Q: What does SevenNet-0 (machine-learned potential) give for TmAgSe2 (space group P-42_1m)?
A: The enthalpy of formation is -1.21 eV atom⁻¹.

Q: What does DFT (r2SCAN) give for LaRh2Si2 (space group I4/mmm)?
A: The enthalpy of formation is -1.13 eV atom⁻¹.

Task: estimate the RPA@r2SCAN result for Cr8Ni (space group I4/mmm).
Answer: enthalpy of formation 0.11 eV atom⁻¹

Q: What does DFT-PBEsol give for Ca2LaYIn4Si4 (space group C2/m)?
A: The enthalpy of formation is -0.37 eV atom⁻¹.

Task: estimate the rev-vdW-DF2 result for TiFeIr6 (space group P-6m2) (remark: not the ground state; doubtful: it includes the strain energy of another functional's geometry).
Answer: enthalpy of formation -0.36 eV atom⁻¹

Q: What does DFT (r2SCAN) give for Pb2Cd2S3Te (space group Amm2)?
A: The enthalpy of formation is -0.54 eV atom⁻¹.

Q: What does MACE-MPA-0 (machine-learned potential) give for MoPt5 (space group P-62m)?
A: The enthalpy of formation is -0.20 eV atom⁻¹.

Q: What does DFT (r2SCAN) give for KBe2BO3Br2 (space group R32)?
A: The enthalpy of formation is -2.47 eV atom⁻¹.

Task: estimate the DFT (r2SCAN) result for Cd3Be2Se4Te (space group R3m).
Answer: enthalpy of formation -0.61 eV atom⁻¹

Task: estimate the DFT-PBEsol result for CsKSn2As2 (space group P3m1).
Answer: enthalpy of formation -0.39 eV atom⁻¹

Q: What does DFT (r2SCAN) give for Ti2CrGa2 (space group P4/mbm)?
A: The enthalpy of formation is -0.33 eV atom⁻¹.

Q: What does SOGGA give for Zn3CdIr4Rh4Al4 (space group P-43m)?
A: The enthalpy of formation is -0.58 eV atom⁻¹.

Q: What does hybrid DFT (HSE06) give for Ti2Sn (space group P6_3/mmc) (remark: doubtful: it includes the strain energy of another functional's geometry)?
A: The enthalpy of formation is -0.38 eV atom⁻¹.

Q: What does hybrid DFT (HSE06) give for YLu2As3 (space group I4/mmm) (remark: doubtful: it includes the strain energy of another functional's geometry)?
A: The enthalpy of formation is -1.73 eV atom⁻¹.

Q: What does DFT (r2SCAN) give for Fe5Pt2PdNi2 (space group P4/mmm) (remark: doubtful: it includes the strain energy of another functional's geometry)?
A: The enthalpy of formation is -0.16 eV atom⁻¹.

Q: What does DFT-PBEsol give for LaCuCdAs2 (space group P3m1)?
A: The enthalpy of formation is -0.65 eV atom⁻¹.

Q: What does MACE-MPA-0 (machine-learned potential) give for RbKH2I4 (space group I422) (I422 order with 33% unlike pairs)?
A: The enthalpy of formation is -0.89 eV atom⁻¹.

Q: What does optB86b-vdW give for VCo6Ge6 (space group P6/mmm) (remark: doubtful: it includes the strain energy of another functional's geometry)?
A: The enthalpy of formation is -0.21 eV atom⁻¹.

Q: What does SCAN+rVV10 give for MnSnGe (space group I4mm)?
A: The enthalpy of formation is 0.14 eV atom⁻¹.

Q: What does MACE-MPA-0 (machine-learned potential) give for Pu2O2Te (space group P-3m1)?
A: The enthalpy of formation is -2.67 eV atom⁻¹.

Q: What does vdW-DF2 give for La2NiCu (space group Amm2) (remark: doubtful: it includes the strain energy of another functional's geometry)?
A: The enthalpy of formation is -0.28 eV atom⁻¹.

Q: What does hybrid DFT (HSE06) give for Sc4Co2NiZn (space group R-3m)?
A: The enthalpy of formation is -0.26 eV atom⁻¹.

Task: estimate the MACE-MPA-0+D3(BJ) (machine-learned potential) result for NaLi2Rh3Te6 (space group R-3).
Answer: enthalpy of formation -0.59 eV atom⁻¹

Task: estimate the DFT-PBEsol result for Ca4P2ClI (space group R-3m).
Answer: enthalpy of formation -1.60 eV atom⁻¹